PBEsol gives the (110) surface of CrIrAl2 in Fm-3m (8.5 Å film) a surface energy of 1.96 J/m2. r²SCAN predicts that the (10-10) facet of Au2YMg in P63/mmc, no. 194 (slab thickness = 4.0 Å) has a surface energy of 1.40 J/m2.